Simulation summary

* Gd3RbTl2S6 (C2/m, no. 12): r²SCAN volume 27.2 Å³/atom
* ordered Ba0.25Sr0.75Si0.25Ge0.75 (Pmm2, no. 25): r²SCAN volume 29.6 Å³/atom
* Cu2ZnSiSe2Te2 (Fmm2, no. 42): r²SCAN mean electron mass 0.23 m_e
* LaScPt2Zn (I-4m2, no. 119): AM05 volume 20.3 Å³/atom
* Sn3Si6C (Imm2, no. 44), at 2 GPa: GGA-PBEsol volume 21.0 Å³/atom
* TlMgInI2Br4 (C2, no. 5): PET-OMAD-S+D3(BJ) (machine-learned potential) bulk modulus 22 GPa
* zinc-blende MnTe, on the lattice of MgTe: HSE mean distance to the nearest neighbour 2.799 Å, mean distance from the Mn site to its 4 nearest neighbours 2.799 Å
* LuInSe2 (R3m, no. 160): rVV10 lowest optical phonon at the zone centre (negative if imaginary) 43.20 cm⁻¹
* TaPt (Pmma), +2% uniaxial strain along [001]: r²SCAN longest distance from Ta to its first shell of neighbours 2.953 Å, mean transverse strain -0.531 %
* La2CrMoO8 (C2, no. 5): r²SCAN (remark: doubtful) computed band gap 0.70 eV
* Pb2Zn2STe2Se (Pm): r²SCAN+SOC volume 29.4 Å³/atom
* STe2 (Fmmm, no. 69): LDA bulk modulus 60 GPa
* Al2TeSe4 (I4/m, no. 87): GGA-PBEsol transverse speed of sound in a polycrystal 2.164 km/s, elastic Debye temperature 241.7 K
* LaAu2Cd2 (Fmmm, no. 69): LDA density of states within about 0.4 eV of the Fermi level 0.529 states/eV per atom
* Na3TeO3F3 (R3, no. 146): HSE computed smallest direct gap 4.587 eV
* Na2CdZrO4 (I-4, no. 82): DD-r²SCANH computed smallest direct gap 6.154 eV
* LiCa2PO (P4/mmm): PBEsol+D3 (remark: without LO-TO splitting) top optical phonon 536 cm-1
* CoCuAl2 (Pmc21): r²SCAN+rVV10 volume 12.2 Å³/atom
* BeSe (P-3m1, no. 164): rev-vdW-DF2 volume 18.4 Å³/atom
* LaCuSb (I4_1md, no. 109): LDA (remark: doubtful: it includes the strain energy of another functional's geometry) energy of formation -0.77 eV/atom
* SrAl2C2 (P-3m1, no. 164): r²SCAN (remark: without LO-TO splitting) top optical phonon 579 cm-1
* B2 CoGa (Pm-3m, no. 221): SG4 density of states within about 0.2 eV of the Fermi level 0.702 states/eV per atom, mean Fermi velocity 2.648 10⁵ m/s
* Ti3Nb3Si4 (Amm2, no. 38): SCAN (remark: doubtful: it includes the strain energy of another functional's geometry) energy of formation -0.77 eV/atom
* W2AlC (P6_3/mmc, no. 194): mBEEF volume 12.9 Å³/atom